DFT results

1. VO (Cmcm), double counting: following, bands: r2scan, kelvin: 600, wavelength: 633: r2SCAN+DMFT at 600 K with no U on the anions, paramagnetic, at long wavelengths static electronic refractive index (DFT+DMFT) 2.84
2. MnPtO4 (P21212), double counting: following, bands: pbesol, kelvin: 600, wavelength: 633: PBEsol+DMFT at 600 K with no U on the anions, paramagnetic, at long wavelengths static electronic refractive index (DFT+DMFT) 3.43
3. TiYO₃ (Pca2₁), double counting: following, bands: r2scan, kelvin: 600, wavelength: 633: r2SCAN+DMFT at 600 K with no U on the anions, paramagnetic, at long wavelengths static electronic refractive index (DFT+DMFT) 2.92
4. orthorhombic NiGdO₃, double counting: following, bands: r2scan, kelvin: 600, wavelength: 633: r2SCAN+DMFT at 600 K with no U on the anions, paramagnetic, at long wavelengths static electronic refractive index (DFT+DMFT) 4.11